DFT results

Compound & System & Theory & Remark & Result \\
\hline
MgO (magnesia) & point defect N_O, charge +1, spin 1, about D3d symmetry, nucleus: O with 6 Mg at 2.08 to 2.11 Å, 2.98 Å from the atom with the most spin, mean of 6 alike & PBEsol on HSE06 geometries & - & isotropic ¹⁷O hyperfine constant A_iso 0.39 MHz; anisotropic ¹⁷O hyperfine coupling constant b (A∥ = a + 2b) -1.77 MHz; nuclear quadrupole coupling constant of ¹⁷O 0.25 MHz; net spin within the atom's Voronoi cell 0.018 electrons \\
the D513 Ni2Al3(11-20) / 7.4 F atoms per nm² / D513 Ni2Al3(11-20) junction & listed from the bottom up, close-packed rows parallel & RPBE & the same calculation in r2SCAN missed its lab check; an idealized interface; a lower structure may exist & interface-stack work of separation, weakest plane 1.35 J/m² \\
O vacancy near the amorphous Al₂O₃/amorphous InGaZnO₄ interface & site with 2 Al and 2 In neighbors in amorphous Al₂O₃, 0.4 Å away from interface 2 & HSE06 & one site in one model; a metastable level; this method missed its lab check; includes rebonding & vertical charge transition level above the VBM of amorphous InGaZnO₄ (charge 0 → +1) 1.19 eV; energy gained by relaxing the defect in charge state +1 from the geometry of charge state 0 1.30 eV; 1D configuration coordinate offset ΔQ, charge states +1/0 16.3 amu^½ Å \\
amorphous InGaZnO4 (cooled at 3 K/ps) & 13 O atoms (those within 4 Å of the defect) at an O vacancy holding one H (charge +1; as H on metal; the missing O was bonded to 3 In and 1 Zn; nearest metals Zn at 2.0 Å, In at 2.0 Å, In at 2.7 Å, In at 3.1 Å and Ga at 3.3 Å) & r2SCAN & not checked against measurements; a learned potential made the glass; without the cell's charged background, about 0.2 eV higher per unit of positive charge & mean O 1s binding energy shift in the initial-state approximation, relative to the same atoms without the defect 0.04 eV \\
In-Ga-Zn oxide (amorphous, 2:3:1 metal atomic ratio) & Ga atom (bonded to 5 O; 3.79 Å from the defect) at an O vacancy (charge +2; the missing O was bonded to 1 In, 1 Ga and 1 Zn; nearest metals In at 2.8 Å, Zn at 2.9 Å, Ga at 3.1 Å, In at 3.3 Å and Ga at 3.5 Å) & r2SCAN & such values missed their lab check; a learned potential made the glass; includes a lasting rearrangement of the glass & quadrupole interaction constant C_Q of the ⁷¹Ga nucleus 5.6 MHz; asymmetry parameter of the nuclear quadrupole interaction 0.74 \\
V_O defect in amorphous In-Ga-Zn oxide, In/Ga/Zn = 1/3/6 & site mean & HSE06 (relaxed in HSE06) & a learned potential made the glass; not checked against measurements & lowest vacancy hopping barrier for a single hop in the +2 charge state 0.73 eV \\
bixbyite indium(III) oxide & (Ge_In–Fᵢ) defect complex, charge +1, spin 1/2, on the In site with 6 O at a mean 2.18 Å, about C1 symmetry, nucleus: In with 6 O at 2.12 to 2.31 Å, 4.45 Å from the atom with the most spin & PBEsol on HSE06 geometries & a lower, rearranged state exists & quadrupolar coupling constant C_Q of ¹¹⁵In 167 MHz; net spin within the atom's Voronoi cell 0.005 electrons \\
GaN (gallium(III) nitride) & point defect Hf_Ga, q = +1, defect density 1×10²⁰ cm⁻³, without phonon-carrier scattering, orientational average & PBEsol (partly with r2SCAN force constants) + T-matrix and Boltzmann transport & the same calculation in r2SCAN missed its lab check on dopants that give free carriers; the defect's scattering is probably a little low; from a small supercell, whose images affect the defect strongly & reduction in lattice thermal conductivity at 300 K 55 %; additional thermal resistivity at 300 K 5.5 m K/kW \\
the reaction CH3CH2I* → CH3CHI* + H* on Ru(0001) & - & harmonic transition-state theory on rev-vdW-DF2 & this method missed its lab check on barriers; only an estimate, as no saddle converged; further bonds break past the saddle & base-10 logarithm of the forward reaction rate constant in s⁻¹ at 200 °C 0.0; base-10 logarithm of the forward reaction rate constant in s⁻¹ at 300 °C 2.2; base-10 logarithm of the forward reaction rate constant in s⁻¹ at 400 °C 3.8; log10 of the reaction probability per incident gas molecule at 300 °C -1.8 \\
bare a-Al₂O₃ & reaction SiMe3(NMe2) → SiMe3* + NMe2* (dissociative adsorption), lateral cell size 1.11 nm² & HSE06-D3(BJ)//r2SCAN+rVV10 & not checked against measurements; one patch of a glass that a learned potential made & ΔE_ads of the pre-reaction complex (negative when bound) -1.98 eV; E(product) − E(separated reactants) -2.30 eV; reaction energy (from the separated reactants to the product, at the best site found) -2.81 eV \\
monoclinic hafnia & (La_Hf–Hᵢ) defect complex, charge +1, spin 1/2, about C1 symmetry, nucleus: O with 2 Hf at 2.05 to 2.10 Å, 1 O at 2.09 Å and 1 La at 2.34 Å, with the most spin & r2SCAN on HSE06 geometries & - & nuclear quadrupole coupling constant of ¹⁷O -7.26 MHz; net spin within the atom's Voronoi cell 0.456 electrons \\
gas-phase ion-pair formation e⁻ + Zr(NMe2)(OH)2 → Zr(OH)2⁺ + NMe2⁻ + e⁻ & - & r2SCAN-D4//ωB97X-D3(BJ) & not checked against measurements & thermodynamic threshold energy at 0 K 9.57 eV \\
gaseous ICl3⁺ & doublet, rearranged, cation of: iodine trichloride & ωB97X-D3(BJ) & - & d_min(I–Cl) 2.241 Å \\
hydrogenated amorphous silicon nitride (SiN:H) with 20% H (modelled as Si44N62H26) & one He atom, at one cell's bottleneck, in a ring of 10 Si and 10 N atoms, centred 1.69 Å from the nearest atom of the undisturbed glass, closest contact He to H 1.94 Å & rev-vdW-DF2 on r2SCAN+rVV10 geometries & not checked against measurements; the glass is a bond-switching model & energy barrier for permeation from the gas phase to the highest saddle point on the most favourable path through the glass 0.39 eV; activation energy for diffusion, from the most stable site to the top of the easiest path through the glass 0.45 eV \\
the reaction Sc(CH3NC(CH3)NCH2)(Me-amd)2* → Sc(Me-amd)2* + CH3NC(CH3)NCH2* on Al/Sc-terminated Al3Sc(111) & Me-amd: N,N'-dimethylacetamidinate & rev-vdW-DF2 & the barrier may be too low, as DFT didn't follow the whole path & Sc-N separation at the saddle point for the dissociating bond 3.10 Å; imaginary frequency of the transition state (magnitude, rigid slab) 23 cm⁻¹; net atomic Bader charges summed over the adsorbate in the transition state -1.43 e; ZPE difference between transition state and initial state 0.01 eV \\
TS2 for Si–N bond cleavage in Si(NH₂)₃–N(SiH₃)₂ (silicon nitride cluster model) by HF₂⁻ in water & 3 further explicit waters, etchant at 1 mol/L, associative path; at this point: Si-N breaks and H transfer & B3LYP-D4/C-PCM & - & length of the Si–N bond to the leaving group 3.110 Å; absolute value of the imaginary frequency 76 cm⁻¹ \\
H-terminated Si₀.₅Ge₀.₅(100)-(2×1) (one H per dimer atom) & F atom (bonded to Si of the surface; one of 2 alike) of reacted SF6 (split into F4S (with no bond to the surface) and 2 × F (on Si)), θ = 0.82 nm⁻² & HSE06 ΔSCF on r2SCAN+rVV10 geometries & its lab check passed, but had no case like this; one random arrangement of the alloy; other products may be lower & F 1s XPS peak position on a binding-energy scale zeroed at the adsorbate-free surface's vacuum level and calibrated with one measured line 690.49 eV \\
amorphous In-Ga-Zn oxide (In:Ga:Zn = 1:1:2) & O atom (neighbours Ga at 1.82 Å (which has 4 O), Zn at 1.94 Å (4 O), In at 2.10 Å (5 O)), defect-free, quenched sample 2, 1 eV broadening, energy scale calibrated to ZnO's measured peak & LAK with a full core hole on r2SCAN geometries & not checked against measurements; a learned potential made the glass & O K-edge absorption intensity at the top of peak 1 of 3 (as a cross section) 0.91 Mb; O K-edge absorption cross section at the 2nd of 3 peaks 0.99 Mb; O K-edge XANES intensity at the top of peak 3 of 3 (as a cross section) 0.51 Mb \\
gas-phase reaction NbHCl4 → NbCl3 + HCl & - & ωB97M(2)//PBE0-D3(BJ) & not checked against measurements & molar enthalpy of reaction, Δ_rH_m, at 298 K 159.4 kJ/mol \\
amorphous gallium zinc oxide with an atomic Ga:Zn ratio of 1:5 & Ga atom (neighbours O at 1.82, 1.85 and 1.86 Å; nearest metal Ga at 2.90 Å; 2.0 Å from the defect) with the most spin in its sphere at an O vacancy (charge +1; the missing O was bonded to 2 Ga and 1 Zn; nearest metals Ga at 1.8 Å, Ga at 2.0 Å, Zn at 2.6 Å, Zn at 3.0 Å and Zn at 3.4 Å) & r2SCAN & not checked against measurements; a learned potential made the glass; this method's Ga and In couplings were 30 to 70% too small in two measured radicals; the isotropic part lacks core polarization; this form is never the stable one in HSE06 & A_iso(⁶⁹Ga) 765 MHz; gallium-69 principal hyperfine value of least magnitude 714 MHz; intermediate-magnitude principal value of the ⁶⁹Ga hyperfine tensor 716 MHz; principal ⁶⁹Ga HFCC (largest in magnitude) 866 MHz \\
single gas-phase pair of neutral Sc and Cr atoms & lowest-lying state found, unrestricted orbitals & scalar-relativistic r2SCAN & - & expectation value of the total spin-squared operator S² at r = 1.8 Å 4.08; expectation value of the total spin-squared operator S² at r = 2 Å 4.60 \\
amorphous In-Ga-Zn oxide (In:Ga:Zn = 4:2:3) & O atom (bonded to 2 In and 1 Zn; 3.45 Å from the defect) at an O vacancy holding two H (charge +2; as one H on metal and a hydroxyl; the missing O was bonded to 1 In, 1 Ga and 2 Zn; nearest metals Ga at 1.8 Å, Zn at 2.1 Å, In at 2.5 Å, Zn at 2.9 Å and Zn at 3.5 Å) & LAK on r2SCAN geometries & such values missed their lab check; a learned potential made the glass & nuclear quadrupole coupling constant C_Q of ¹⁷O -3.72 MHz \\
the aqueous equilibrium [Ce(H2O)9]⁴⁺ + HPO4²⁻ ⇌ [Ce(H2PO4)(OH)(H2O)6]²⁺ + 2 H2O & ligand, in any protonation state: phosphate & r2SCAN-D4/SMD//B3LYP-D4 with 12 explicit outer waters & the same calculation in ωB97M-V/SMD missed its lab check; the method's mean absolute error on like measurements is 1.9 log units & log stability constant (log₁₀ K) at 25 °C 8.9 \\
Si (silicon) & (Zn_Si–Vac_Si) defect complex, total magnetic moment 1 μB for q = -1 and 2 μB for q = -2, metastable configuration at q = -2 & HSE06 & it has rearranged away from the named sites; the spin is unsure; such energies were too low in their lab check & vertical transition energy for radiative electron capture, initial charge state -1 0.13 eV; vertical photoionization energy for electron emission from charge state -2 0.21 eV; vertical transition energy for radiative hole capture, initial charge state -2 0.93 eV; Franck-Condon photoionization energy for hole release from charge -1 1.00 eV \\